First-principles data

a-Sc2O3, one Kr atom, at one cell's bottleneck, in a ring of 5 Sc and 5 O atoms, centred 1.99 Å from the nearest atom of the undisturbed glass, closest contact Kr to O 2.43 Å
functional: PBE0-D3(BJ) on r2SCAN+rVV10 geometries
remark: not checked against measurements; a learned potential made the glass; bonds of the glass change; a lower path may be missing
permeation energy barrier ΔE_perm (top of the easiest pathway through the glass, with the free gas as zero): 5.40 eV
bottleneck energy of the easiest diffusion path through the glass, relative to the most stable site: 2.87 eV

amorphous Na2Si2O5, one He atom
functional: rev-vdW-DF2 on r2SCAN+rVV10 geometries
remark: not checked against measurements; a learned potential made the glass; in some cells the top is approximate, as no saddle converged
5-cell median of the bottleneck energy on the easiest permeation path through the glass, relative to the permeant in vacuum: 0.67 eV
median diffusion activation energy ED (5 cells, maximum along the most favourable pathway through the glass, measured from the most stable site): 0.68 eV

a-GeO2, one NH3 molecule, in the limiting constriction of one cell, whose centre lies 2.81 Å from the nearest atom of the undistorted network, shortest contact 2.24 Å for H···O
functional: rev-vdW-DF2 on r2SCAN+rVV10 geometries
remark: not checked against measurements; a learned potential made the glass; one of the path's saddles is unconfirmed, so the barrier may be too low; a lower path may be missing
permeation energy barrier ΔE_perm (top of the easiest pathway through the glass, with the free gas as zero): -0.20 eV
bottleneck energy of the easiest diffusion path through the glass, relative to the most stable site: 1.16 eV

a-GeSe2, one He atom, in the limiting constriction of one cell, whose centre lies 2.46 Å from the nearest atom of the undistorted network, shortest contact 2.82 Å for He···Se
functional: rev-vdW-DF2 on r2SCAN+rVV10 geometries
remark: not checked against measurements; a learned potential made the glass
permeation energy barrier ΔE_perm (top of the easiest pathway through the glass, with the free gas as zero): 0.26 eV
bottleneck energy of the easiest diffusion path through the glass, relative to the most stable site: 0.31 eV

Si30B8O72 model of borosilicate glass with four B for every 15 Si, one triplet O2 molecule, at one cell's bottleneck, in a ring of 7 Si, 3 B and 10 O atoms, centred 2.49 Å from the nearest atom of the undisturbed glass, closest contact O to O 2.65 Å
functional: r2SCAN on r2SCAN+rVV10 geometries
remark: not checked against measurements; the glass is a bond-switching model; the search can miss sites where the gas takes an electron or reacts
permeation energy barrier ΔE_perm (top of the easiest pathway through the glass, with the free gas as zero): 0.34 eV
bottleneck energy of the easiest diffusion path through the glass, relative to the most stable site: 0.45 eV

bond-switching model of amorphous SiO2 at normal density, one Xe atom, at one cell's bottleneck, in a ring of 8 Si and 8 O atoms, centred 2.06 Å from the nearest atom of the undisturbed glass, closest contact Xe to O 2.81 Å
functional: r2SCAN on r2SCAN+rVV10 geometries
remark: not checked against measurements; the glass is a bond-switching model
permeation energy barrier ΔE_perm (top of the easiest pathway through the glass, with the free gas as zero): 2.88 eV
bottleneck energy of the easiest diffusion path through the glass, relative to the most stable site: 2.77 eV